DFT results

At the LAK on r2SCAN geometries level, In$_2$O$_3$ (cubic, Ia-3) with a substitutional P content of 9.5×10²⁰/cm³ (3.12% of In lattice sites) (periodically repeated neutral dopants, site with 6 O neighbors and point symmetry 2, r2SCAN lattice constants of the pristine host, no SOC) (remark: the same calculation in HSE06 missed its lab check) shows a computed host band gap change from the same number of free electrons alone (jellium countercharge, no dopant atoms) of -0.015 eV, a blue shift of the absorption edge of the undoped host at the same electron concentration in jellium of 1.671 eV, a Drude effective mass of the pure host with as many conduction electrons on a homogeneous positive background of 0.462 m₀ and an unscreened plasma energy ħω_p of the undoped host at the same electron density in jellium of 2.39 eV. At the TASK on r2SCAN geometries level, heavily doped CdTe (F-43m) with 6.25% substitution of Cd by Li ([Li] = 9.0×10²⁰ cm⁻³) (regular array of uncharged dopant atoms, r2SCAN+rVV10-optimized cell of the undoped host, spin-orbit effects omitted) (remark: the same calculation in HSE06 missed its lab check) shows a computed shift in band-gap energy when the undoped host is given as many holes, balanced by a uniform negative background charge of 0.033 eV, an absorption-edge blueshift for the pristine host with as many holes and a uniform compensating background of 0.393 eV, a m*$_h$,opt of the undoped host at matched carrier density with jellium compensation of 0.646 m₀ and a ħω_p (unscreened, undoped host with jellium background, equal hole density) of 1.39 eV. According to r2SCAN meta-GGA, heavily doped InSb (F-43m) with 3.12% substitution of In by Zn ([Zn] = 4.5×10²⁰ cm⁻³) (regular array of uncharged dopant atoms, r2SCAN+rVV10-optimized cell of the undoped host, spin-orbit effects omitted) (remark: the same calculation in HSE06 missed its lab check) has a computed shift in band-gap energy when the undoped host is given as many holes, balanced by a uniform negative background charge of 0.004 eV, an absorption-edge blueshift for the pristine host with as many holes and a uniform compensating background of 0.407 eV, a m*$_h$,opt of the undoped host at matched carrier density with jellium compensation of 0.377 m₀ and a ħω_p (unscreened, undoped host with jellium background, equal hole density) of 1.28 eV. At the r2SCAN meta-GGA level, wurtzite CdS (P63mc) with Br on 2.78% of the S sites (5.5×10²⁰ cm⁻³) (periodic array of neutral dopants, at the undoped r2SCAN+rVV10 lattice, no spin-orbit coupling) (remark: the same calculation in HSE06 missed its lab check) shows a computed host band gap change from the same number of free electrons alone (jellium countercharge, no dopant atoms) of -0.016 eV, a blue shift of the absorption edge of the undoped host at the same electron concentration in jellium of 1.077 eV, a Drude effective mass of the pure host with as many conduction electrons on a homogeneous positive background of 0.375 m₀ and an unscreened plasma energy ħω_p of the undoped host at the same electron density in jellium of 1.43 eV. At the LAK on r2SCAN+rVV10 geometries level, 2H-stacked MoS$_2$ (P63/mmc) in which nitrogen substitutes for 1.56% of the sulfur atoms (impurity density 5.8×10²⁰ cm⁻³) (layered bulk crystal, periodic neutral dopants, pristine r2SCAN+rVV10 cell, no SOC) (remark: the same calculation in HSE06 missed its lab check) shows a computed shift in band-gap energy when the undoped host is given as many holes, balanced by a uniform negative background charge of 0.003 eV, a m*$_h$,opt of the undoped host at matched carrier density with jellium compensation of 0.838 m₀ and a ħω_p (unscreened, undoped host with jellium background, equal hole density) of 0.974 eV. At the LAK on r2SCAN geometries level, heavily Bi-doped Si$_3$Ge (P-4m2) with 1.56% substitution on the Ge sublattice (1.9×10²⁰ cm⁻³) (ordered alloy supercell, periodic charge-neutral doping, pristine r2SCAN lattice constants, SOC not included) (remark: the same calculation in HSE06 missed its lab check) shows a computed host band gap change from the same number of free electrons alone (jellium countercharge, no dopant atoms) of 0.002 eV. At the LAK on r2SCAN geometries level, In$_2$O$_3$ (cubic, Ia-3) with a substitutional Si content of 4.8×10²⁰/cm³ (1.56% of In lattice sites) (periodically repeated neutral dopants, site with 6 O neighbors and point symmetry -3, r2SCAN lattice constants of the pristine host, no SOC) (remark: the same calculation in HSE06 missed its lab check; another form is close in energy, and other methods may prefer it) shows a computed host band gap change from the same number of free electrons alone (jellium countercharge, no dopant atoms) of -0.002 eV, a blue shift of the absorption edge of the undoped host at the same electron concentration in jellium of 0.820 eV, a Drude effective mass of the pure host with as many conduction electrons on a homogeneous positive background of 0.334 m₀ and an unscreened plasma energy ħω_p of the undoped host at the same electron density in jellium of 1.40 eV. At the HSE06 on r2SCAN geometries level, MgZnO$_2$ in space group Pmc2₁ doped to 1.3×10²¹ cm⁻³ with Nb on the Zn sublattice (6.25% of sites) (ordered alloy supercell, periodic charge-neutral doping, pristine r2SCAN lattice constants, SOC not included) (remark: this method missed its lab check) shows a computed host band gap change from the same number of free electrons alone (jellium countercharge, no dopant atoms) of -0.164 eV, a blue shift of the absorption edge of the undoped host at the same electron concentration in jellium of 0.994 eV, a Drude effective mass of the pure host with as many conduction electrons on a homogeneous positive background of 0.473 m₀ and an unscreened plasma energy ħω_p of the undoped host at the same electron density in jellium of 1.96 eV. According to r2SCAN meta-GGA, heavily Cd-doped GaAlAs$_2$ (P-4m2) with 3.12% substitution on the Al sublattice (3.4×10²⁰ cm⁻³) (ordered alloy supercell, periodic charge-neutral doping, pristine r2SCAN lattice constants, SOC not included) (remark: the same calculation in HSE06 missed its lab check) has a computed shift in band-gap energy when the undoped host is given as many holes, balanced by a uniform negative background charge of 0.007 eV, an absorption-edge blueshift for the pristine host with as many holes and a uniform compensating background of 0.173 eV, a m*$_h$,opt of the undoped host at matched carrier density with jellium compensation of 0.469 m₀ and a ħω_p (unscreened, undoped host with jellium background, equal hole density) of 1.00 eV. According to r2SCAN meta-GGA, heavily doped GaP (F-43m) with 1.56% substitution of Ga by Sn ([Sn] = 3.9×10²⁰ cm⁻³) (periodic dopants in the neutral charge state, lattice vectors of the r2SCAN-relaxed undoped host, spin-orbit effects omitted) (remark: the same calculation in HSE06 missed its lab check) has a computed host band gap change from the same number of free electrons alone (jellium countercharge, no dopant atoms) of -0.004 eV. At the r2SCAN meta-GGA level, cubic SrTiO3 (Pm-3m) with Y on 3.7% of the Sr sites (6.2×10²⁰ cm⁻³) (periodic array of neutral dopants, at the undoped r2SCAN lattice, no spin-orbit coupling) (remark: the same calculation in HSE06 missed its lab check; forms that distort the whole host were lower) shows a computed host band gap change from the same number of free electrons alone (jellium countercharge, no dopant atoms) of 0.052 eV, a Drude effective mass of the pure host with as many conduction electrons on a homogeneous positive background of 0.717 m₀ and an unscreened plasma energy ħω_p of the undoped host at the same electron density in jellium of 1.09 eV. At the TASK on r2SCAN geometries level, Si3Ge (P-4m2) with Bi on 1.04% of the Si sites (3.8×10²⁰ cm⁻³) (ordered alloy, periodic array of neutral dopants, site beside 2 Si and 2 Ge, at the undoped r2SCAN lattice, site symmetry mm2, no spin-orbit coupling) (remark: the same calculation in HSE06 missed its lab check; another form is close in energy, and other methods may prefer it) shows a computed host band gap change from the same number of free electrons alone (jellium countercharge, no dopant atoms) of -0.014 eV. According to r2SCAN meta-GGA, heavily doped CdTe (F-43m) with 1.56% substitution of Te by P ([P] = 2.3×10²⁰ cm⁻³) (regular array of uncharged dopant atoms, r2SCAN+rVV10-optimized cell of the undoped host, spin-orbit effects omitted) (remark: the same calculation in HSE06 missed its lab check) has a computed shift in band-gap energy when the undoped host is given as many holes, balanced by a uniform negative background charge of 0.007 eV, an absorption-edge blueshift for the pristine host with as many holes and a uniform compensating background of 0.168 eV, a m*$_h$,opt of the undoped host at matched carrier density with jellium compensation of 0.601 m₀ and a ħω_p (unscreened, undoped host with jellium background, equal hole density) of 0.720 eV. According to LAK on r2SCAN geometries, heavily doped GaSb (F-43m) with 1.56% substitution of Sb by Se ([Se] = 2.7×10²⁰ cm⁻³) (regular array of uncharged dopant atoms, r2SCAN+rVV10-optimized cell of the undoped host, spin-orbit effects omitted) (remark: the same calculation in HSE06 missed its lab check) has a computed host band gap change from the same number of free electrons alone (jellium countercharge, no dopant atoms) of -0.003 eV. At the LAK on r2SCAN geometries level, Sb_Zn-doped MgZnO$_2$ (Pmc2_1, 3.12% of Zn sites, 6.6×10^20 cm^-3) (chemically ordered alloy, neutral supercell dopants, host r2SCAN lattice constants, m site symmetry, SOC neglected) (remark: the same calculation in HSE06 missed its lab check; another form is close in energy, and other methods may prefer it) shows a computed host band gap change from the same number of free electrons alone (jellium countercharge, no dopant atoms) of -0.004 eV, a blue shift of the absorption edge of the undoped host at the same electron concentration in jellium of 0.742 eV, a Drude effective mass of the pure host with as many conduction electrons on a homogeneous positive background of 0.440 m₀ and an unscreened plasma energy ħω_p of the undoped host at the same electron density in jellium of 1.44 eV. According to TASK on r2SCAN geometries, iodine-doped cubic-phase ZnS (F-43m) (I on 1.56% of S sites, 4.0×10²⁰ I atoms per cm³) (periodic dopants in the neutral charge state, lattice vectors of the r2SCAN-relaxed undoped host, spin-orbit effects omitted) (remark: the same calculation in HSE06 missed its lab check) has a computed host band gap change from the same number of free electrons alone (jellium countercharge, no dopant atoms) of -0.028 eV, a blue shift of the absorption edge of the undoped host at the same electron concentration in jellium of 0.679 eV, a Drude effective mass of the pure host with as many conduction electrons on a homogeneous positive background of 0.397 m₀ and an unscreened plasma energy ħω_p of the undoped host at the same electron density in jellium of 1.18 eV. According to LAK on r2SCAN geometries, heavily doped BP (F-43m) with 1.56% substitution of P by Te ([Te] = 6.7×10²⁰ cm⁻³) (periodic dopants in the neutral charge state, lattice vectors of the r2SCAN-relaxed undoped host, spin-orbit effects omitted) (remark: the same calculation in HSE06 missed its lab check) has a computed host band gap change from the same number of free electrons alone (jellium countercharge, no dopant atoms) of -0.005 eV, a Drude effective mass of the pure host with as many conduction electrons on a homogeneous positive background of 0.378 m₀ and an unscreened plasma energy ħω_p of the undoped host at the same electron density in jellium of 1.56 eV. According to r2SCAN meta-GGA, bulk InAs (F-43m) in which Sn substitutes for 6.25% of the As (N_Sn = 1.1×10²¹ cm⁻³) (regular array of uncharged dopant atoms, r2SCAN+rVV10-optimized cell of the undoped host, spin-orbit effects omitted) (remark: the same calculation in HSE06 missed its lab check) has a computed shift in band-gap energy when the undoped host is given as many holes, balanced by a uniform negative background charge of 0.021 eV, an absorption-edge blueshift for the pristine host with as many holes and a uniform compensating background of 0.573 eV, a m*$_h$,opt of the undoped host at matched carrier density with jellium compensation of 0.504 m₀ and a ħω_p (unscreened, undoped host with jellium background, equal hole density) of 1.74 eV. At the r2SCAN meta-GGA level, Se-doped cubic BN (F-43m) with 1.56% of the N sites substituted (1.3×10²¹ cm⁻³) (periodic dopants in the neutral charge state, lattice vectors of the r2SCAN-relaxed undoped host, spin-orbit effects omitted) (remark: the same calculation in HSE06 missed its lab check) shows a computed host band gap change from the same number of free electrons alone (jellium countercharge, no dopant atoms) of -0.011 eV, a Drude effective mass of the pure host with as many conduction electrons on a homogeneous positive background of 0.417 m₀ and an unscreened plasma energy ħω_p of the undoped host at the same electron density in jellium of 2.10 eV. According to HSE06 on r2SCAN geometries, β-phase Ga$_2$O$_3$ (C2/m) at a doping level of 3.2×10²¹ cm⁻³ (I substituting for 5.56% of the O atoms) (supercell with periodic neutral dopants, site neighbouring 3 Ga with 1 at tetrahedral sites, lattice constants from r2SCAN for the undoped host, no spin-orbit) (remark: this method missed its lab check) has a computed host band gap change from the same number of free electrons alone (jellium countercharge, no dopant atoms) of -0.297 eV, a blue shift of the absorption edge of the undoped host at the same electron concentration in jellium of 1.768 eV, a Drude effective mass of the pure host with as many conduction electrons on a homogeneous positive background of 0.539 m₀ and an unscreened plasma energy ħω_p of the undoped host at the same electron density in jellium of 2.85 eV. At the LAK on r2SCAN geometries level, heavily doped AlAs (F-43m) with 1.56% substitution of Al by Zn ([Zn] = 3.4×10²⁰ cm⁻³) (periodic dopants in the neutral charge state, lattice vectors of the r2SCAN-relaxed undoped host, spin-orbit effects omitted) (remark: the same calculation in HSE06 missed its lab check) shows a computed shift in band-gap energy when the undoped host is given as many holes, balanced by a uniform negative background charge of 0.011 eV, a m*$_h$,opt of the undoped host at matched carrier density with jellium compensation of 0.554 m₀ and a ħω_p (unscreened, undoped host with jellium background, equal hole density) of 0.922 eV. According to r2SCAN on r2SCAN+rVV10 geometries, 2H-stacked MoTe$_2$ (P63/mmc) in which vanadium substitutes for 2% of the molybdenum atoms (impurity density 2.6×10²⁰ cm⁻³) (layered bulk crystal, periodic neutral dopants, pristine r2SCAN+rVV10 cell, no SOC) (remark: the same calculation in HSE06 missed its lab check) has a computed shift in band-gap energy when the undoped host is given as many holes, balanced by a uniform negative background charge of 0.003 eV. According to r2SCAN meta-GGA, substitutionally Sb-doped Zn$_2$SnO$_4$ (P$_{4122}$) (12.5% of Sn sites, 1.5×10²¹ cm⁻³) (periodic dopants in the neutral charge state, lattice vectors of the r2SCAN-relaxed undoped host, spin-orbit effects omitted) (remark: the same calculation in HSE06 missed its lab check) has a computed host band gap change from the same number of free electrons alone (jellium countercharge, no dopant atoms) of -0.021 eV, a blue shift of the absorption edge of the undoped host at the same electron concentration in jellium of 1.362 eV, a Drude effective mass of the pure host with as many conduction electrons on a homogeneous positive background of 0.469 m₀ and an unscreened plasma energy ħω_p of the undoped host at the same electron density in jellium of 2.13 eV.